Within hybrid DFT (HSE06), Mg3Lu2ScN3O3 (C2/m) is found to have an average distance between Sc and its 6 nearest neighbours of 2.221 Å and an average distance between Lu and its 6 nearest neighbours of 2.272 Å. The (110) surface of Co-Pt compound CoPt2 (I4/mmm, tetragonal) (t_film = 5.7 Å) was studied in GAM (remark: doubtful: it includes the strain energy of another functional's geometry), where its surface formation energy equals 1.97 J/m^2. Within DFT (r2SCAN), the (110) surface of Mg-Sc-Au compound MgScAu2 (Fm-3m, cubic) (t_film = 14.0 Å) is found to have a work function φ of 3.82 eV. Within r2SCAN+SOC, the (001) surface of Sr-Pd-Bi compound SrPd5Bi2 (Immm, orthorhombic) (t_film = 11.5 Å) is found to have a work function φ of 4.23 eV.